Calculated properties

Compound	Case	Method	Remark	Result
MoOF4* → MoOF3* + F* on Mo(110) precovered with 10.7 CO/nm²	cell cross-section 1.12 nm^2	r²SCAN+rVV10//rev-vdW-DF2	the same calculation in rev-vdW-DF2 missed its lab check on clean surfaces' barriers; a ligand has nearly left the adsorbed molecule	forward activation barrier from the adsorbed reactant 0.34 eV
reaction Ru(CH3)Cp(CO)2* → RuCp(CO)2* + CH3* on Ru(0001) precovered with 6.3 CH3 per nm²	cell cross-section 1.59 nm^2	r²SCAN+rVV10//rev-vdW-DF2	the same calculation in rev-vdW-DF2 missed its lab check on clean surfaces' barriers; the layer rearranges into a higher form than its reference, and a lower one may exist; the search may have missed a lower arrangement of the layer	forward activation barrier from the adsorbed reactant 0.82 eV; E_TS(covered) − E_TS(clean), both relative to the gas phase 2.11 eV
decomposition of adsorbed SiH2N(CH3)2 to adsorbed SiHN(CH3)2 and adsorbed H on silicon-terminated HfSi(210) (indexed with b < c < a)	-	rev-vdW-DF2	this method missed its lab check	forward activation barrier from the adsorbed reactant 0.29 eV
reaction NiI* → Ni* + I* on Ni/Si-terminated NiSi(010) (axes b < a < c)	-	rev-vdW-DF2	this method missed its lab check	forward activation barrier from the adsorbed reactant 0.29 eV
the reaction CH3C(O)CHC(CH2)O* → CH3CCHC(CH2)O* + O* on Al/Cu-terminated θ-CuAl2(101)	-	optB88-vdW//rev-vdW-DF2	the same calculation in rev-vdW-DF2 missed its lab check	forward activation barrier from the adsorbed reactant 0.51 eV
TaI4–I bond-breaking step TaI5* → TaI4* + I* on Al-terminated Al3Ta(110) with 5.0 C2H5 nm⁻² preadsorbed	cell cross-section 1.4 nm^2	optB88-vdW//rev-vdW-DF2	the same calculation in rev-vdW-DF2 missed its lab check on clean surfaces' barriers; the layer rearranges into a higher form than its reference, and a lower one may exist	forward activation barrier from the adsorbed reactant 0.40 eV
Rh(acac)3(ads) → Rh(acac)2(ads) + acac(ads) on acac-precovered Rh(111) (0.6 acac/nm²)	1.57 nm² cell, acac: acetylacetonate	r²SCAN+rVV10//rev-vdW-DF2	the same calculation in rev-vdW-DF2 missed its lab check on clean surfaces' barriers; an earlier saddle may be higher; the slab's lower magnetic state isn't used	forward activation barrier from the adsorbed reactant 1.69 eV
the reaction HCHO* → CH2* + O* on Co/Si-terminated CoSi2(110)	-	RPBE//rev-vdW-DF2	-	forward activation barrier from the adsorbed reactant 0.73 eV; E_a,app (from the gas-phase reactant) -0.59 eV
NH2NH* dissociation to NH2N* + H* at the (111) surface of platinum	-	r²SCAN+rVV10//rev-vdW-DF2	the same calculation in rev-vdW-DF2 missed its lab check	forward activation barrier from the adsorbed reactant 1.36 eV
Ir(CH2CHCH2)3* → Ir(CH2CHCH2)2(CH2CHCH)* + H* on Ir(211) precovered with 7.7 CO/nm²	cell cross-section 1.82 nm^2	optB88-vdW//rev-vdW-DF2	the same calculation in rev-vdW-DF2 missed its lab check on clean surfaces' barriers	forward activation barrier from the adsorbed reactant 0.86 eV; E_TS(covered) − E_TS(clean), both relative to the gas phase 3.41 eV
the reaction cyclo[CH(SiI2)CHCHCHCH]* → cyclo[CH(SiI)CHCHCHCH]* + I* on Mo/Si-terminated tetragonal MoSi2(110)	-	rev-vdW-DF2	this method missed its lab check; the saddle has no imaginary mode on a rigid slab	forward activation barrier from the adsorbed reactant 0.48 eV
Si2H6* → 2 SiH3* reaction on the mixed cobalt/silicon-terminated CoSi(100) carrying 4.3 PF3 nm⁻²	cell cross-section 1.17 nm^2	RPBE//rev-vdW-DF2	the barrier may be too high, as the path starts above the reactants' lowest state; a lower path, on which other bonds change too, may exist	forward activation barrier from the adsorbed reactant 2.53 eV; activation energy of the reverse reaction from the separately adsorbed products 2.74 eV; E_a,app (from the gas-phase reactant) 2.56 eV; E_TS(covered) − E_TS(clean), both relative to the gas phase 3.28 eV
reaction Zr(C2H5)F3* → ZrF3* + C2H5* on Al-terminated D0₂₃-ZrAl3(110)	-	optB88-vdW//rev-vdW-DF2	the same calculation in rev-vdW-DF2 missed its lab check	forward activation barrier from the adsorbed reactant 0.97 eV
the reaction Al(CH3)ClF* → AlClF* + CH3* on Al/Ru-terminated RuAl(110)	-	RPBE//rev-vdW-DF2	-	forward activation barrier from the adsorbed reactant 0.25 eV; E_a,app (from the gas-phase reactant) -0.76 eV
reaction Al(N(CH3)2)(acac)* → Al(acac)* + N(CH3)2* on Al-terminated NiAl(100)	acac: acetylacetonate	r²SCAN+rVV10//rev-vdW-DF2	the same calculation in rev-vdW-DF2 missed its lab check	forward activation barrier from the adsorbed reactant 1.04 eV
the reaction CH2NH* → CH2N* + H* on Al/Cu-terminated η2-CuAl(001) (axes b < c < a)	-	RPBE//rev-vdW-DF2	-	forward activation barrier from the adsorbed reactant 1.74 eV; E_a,app (from the gas-phase reactant) 0.24 eV